MgNbPt$_{2}$ (space group P4/mmm) was studied in r²SCAN, where its resistivity ρ at 300 K equals 10.0 μΩ-cm.
Within HSE06, LaIrZn (space group P-6m2) (+0.8% uniaxial strain along [1-100]) (remark: without LO-TO splitting) is found to have a maximum zone-center phonon frequency (no LO-TO splitting) of 216 cm-1.
Within HSE06, KB$_{3}$S$_{5}$ (space group P1) is found to have a formation enthalpy of -0.71 eV atom⁻¹.
SrCaPt$_{2}$Ga$_{2}$ (space group P$\bar{3}$m1) (in the unit cell of SrYPt$_{2}$Ga$_{2}$) was studied in r2SCAN+SOC, where its calculated band gap E$_{g}$ equals 0.00 eV.